Calculated properties

crystal & space group & system & theory & defect-free depairing current density j_dp [MA/cm²] \\
\hline
InAu2Sb & Pm & - & derived from Eliashberg theory (on r²SCAN's linear response, with PBEsol's spin-orbit correction) & 28 \\
HfGe & Cmcm & spin-orbit: if heavy & derived from Eliashberg theory (on r²SCAN's linear response, with PBEsol's spin-orbit correction) & 0.00 \\
TaTi4N5 & I4/m & spin-orbit: if heavy & derived from Eliashberg theory (on r²SCAN's linear response, with PBEsol's spin-orbit correction) & 233 \\